{"compound": "In2GaAlN4", "space_group": "Pm, #6", "method": "PBEsol", "harmonic average of the effective mass of holes over crystal directions [m_e]": 0.289}
{"compound": "ZnTiNiO4", "space_group": "Imma, #74", "method": "PBE", "harmonic average of the effective mass of holes over crystal directions [m_e]": 1.426, "maximum atom-resolved spin moment [μ_B]": 1.520}
{"compound": "erniggliite (Tl2As2SnS6)", "system": "biaxially strained by +2.4% in the (0001) plane", "method": "LDA", "remark": "doubtful", "harmonic average of the effective mass of holes over crystal directions [m_e]": 0.723}
{"compound": "orthorhombic silicon diselenide", "space_group": "Ibam, #72", "system": "biaxially strained by +1.5% in the (100) plane", "method": "LDA", "remark": "doubtful: it relaxed to a cell whose proportions differ from the given one's by over 8%", "harmonic average of the effective mass of holes over crystal directions [m_e]": 1.009, "E_strain [meV per atom]": 2.619, "⟨σ∥⟩ (tension positive) [GPa]": 1.071}
{"compound": "Pb3SnTi2O9", "space_group": "Cm, #8", "system": "uniaxial strain ε = -0.5% along [010]", "method": "BLYP", "remark": "doubtful: the cell may not be fully relaxed", "harmonic average of the effective mass of holes over crystal directions [m_e]": 0.615}
{"compound": "BaPbTi2O6", "space_group": "Pmm2, #25", "system": "biaxially strained by -1.6% in the (010) plane", "method": "PBE", "remark": "doubtful: it relaxed to a cell whose proportions differ from the given one's by over 8%", "harmonic average of the effective mass of holes over crystal directions [m_e]": 1.401, "E_strain [meV per atom]": 3.026, "⟨σ∥⟩ (tension positive) [GPa]": -2.049}
{"compound": "Sn5S3Se7", "space_group": "Cm, #8", "method": "PBE+D3(BJ)", "remark": "doubtful", "harmonic average of the effective mass of holes over crystal directions [m_e]": 0.790}
{"compound": "Ag2PbSbI", "space_group": "P3m1, #156", "method": "rev-vdW-DF2", "harmonic average of the effective mass of holes over crystal directions [m_e]": 0.279, "GH [GPa]": 6.71, "E_VRH [GPa]": 18.87, "elastic constant C11 [GPa]": 49.84, "elastic constant C12 [GPa]": 26.49}
{"compound": "Hg3Zn5S8", "space_group": "Pm, #6", "system": "uniaxial strain ε = +2% along [010]", "method": "PBE", "harmonic average of the effective mass of holes over crystal directions [m_e]": 0.346}
{"compound": "SnHf2SiO8", "space_group": "Pmmm, #47", "method": "PBEsol", "harmonic average of the effective mass of holes over crystal directions [m_e]": 2.268, "energy per atom referenced to the Immm atomic arrangement [meV per atom]": 78.42}
{"compound": "Mg5S4Se", "space_group": "R3m", "method": "PBE", "harmonic average of the effective mass of holes over crystal directions [m_e]": 0.719}
{"compound": "Pb2SnHfO6", "space_group": "P4/mmm, #123", "system": "same cell size and shape as Pb2SnTiO6", "method": "PBE", "remark": "doubtful", "harmonic average of the effective mass of holes over crystal directions [m_e]": 0.491}